- Ru₂MoGa intermetallic [P4/mmm, No. 123]: DFT (r2SCAN) CIELAB lightness 80, redness (a*) -1, b* 2, CIELAB chroma C* 3
- TaGa₂ intermetallic [I4₁/amd, No. 141]: DFT (r2SCAN) CIELAB lightness 79, redness (a*) -1, b* 7, CIELAB chroma C* 7
- Sc₄NiRu₂Sn intermetallic [R-3m, No. 166]: DFT (r2SCAN) CIELAB lightness 69, redness (a*) 2, b* -4, CIELAB chroma C* 5
- Ba₂Ag₃InGa₄ intermetallic [P-4m2, No. 115]: DFT (r2SCAN) CIELAB lightness 81, redness (a*) 2, b* 9, CIELAB chroma C* 9
- Sr₂Pt₄SnAs₃ (strontium platinum tin arsenide) [P-4m2, No. 115]: DFT (r2SCAN) CIELAB lightness 74, redness (a*) -1, b* 10, CIELAB chroma C* 10
- Cu(O₂)F [C222₁, No. 20]: r2SCAN+rVV10 CIELAB lightness 79, redness (a*) 0.00, b* -4, CIELAB chroma C* 4
- NaAlSi (sodium aluminum silicide) [P4/nmm, No. 129]: DFT (r2SCAN) CIELAB lightness 71, redness (a*) 1, b* -11, CIELAB chroma C* 11
- Nb₂IrGa intermetallic [Pmmm, No. 47]: DFT (r2SCAN) CIELAB lightness 77, redness (a*) 0.00, b* -2, CIELAB chroma C* 2
- CrCoRh2 [I4/mmm]: DFT (r2SCAN) CIELAB lightness 85, redness (a*) 0.00, b* 3, CIELAB chroma C* 3
- MgNi₅As₂ (magnesium nickel arsenide) [Immm, No. 71]: DFT (r2SCAN) CIELAB lightness 80, redness (a*) 0.00, b* 8, CIELAB chroma C* 8
- Y₂PdAl intermetallic [P4/mmm, No. 123]: DFT (r2SCAN) CIELAB lightness 74, redness (a*) 2, b* 7, CIELAB chroma C* 7
- Sr₂MgZn₃ intermetallic [Imm2, No. 44]: DFT (r2SCAN) CIELAB lightness 87, redness (a*) -3, b* 7, CIELAB chroma C* 8
- Y₄NiPd₃ intermetallic [Pmm2, No. 25]: DFT (r2SCAN) CIELAB lightness 77, redness (a*) 0.00, b* 4, CIELAB chroma C* 4
- BaGa2Si2 [Cmcm]: DFT (r2SCAN) CIELAB lightness 78, redness (a*) -3, b* -2, CIELAB chroma C* 3
- Hf₆WZn₅ intermetallic [Cmmm, No. 65]: DFT (r2SCAN) CIELAB lightness 78, redness (a*) 0.00, b* 1, CIELAB chroma C* 1
- Ti₃PtC (titanium platinum carbide) [Cmcm, No. 63]: DFT (r2SCAN) CIELAB lightness 77, redness (a*) 2, b* 9, CIELAB chroma C* 9
- Sr₃Zn₄Sn₄ intermetallic [Immm, No. 71]: DFT (r2SCAN) CIELAB lightness 79, redness (a*) -2, b* 2, CIELAB chroma C* 3
- SrNi₂Sn intermetallic [P6₃/mmc, No. 194]: DFT (r2SCAN) CIELAB lightness 74, redness (a*) -8, b* 2, CIELAB chroma C* 8
- Ba₂Ag₆Zn₃ intermetallic [P-62m, No. 189]: DFT (r2SCAN) CIELAB lightness 86, redness (a*) 1, b* 1, CIELAB chroma C* 2
- TiAlGe [Cmcm]: DFT (r2SCAN) CIELAB lightness 78, redness (a*) -1, b* 2, CIELAB chroma C* 3
- Ti₃WN₄ (titanium tungsten nitride) [Pm-3m, No. 221]: DFT (r2SCAN) CIELAB lightness 93, redness (a*) -2, b* 15, CIELAB chroma C* 15
- Zr₅SnSb₃ (zirconium tin antimonide) [P6₃/mcm, No. 193]: DFT (r2SCAN) CIELAB lightness 75, redness (a*) 2, b* 5, CIELAB chroma C* 5
- LaGa3 [C2/m]: DFT (r2SCAN) CIELAB lightness 80, redness (a*) 0.00, b* -1, CIELAB chroma C* 1
- La₂Rh₃CuSn₄ intermetallic [P-4m2, No. 115]: DFT (r2SCAN) CIELAB lightness 74, redness (a*) -3, b* 10, CIELAB chroma C* 10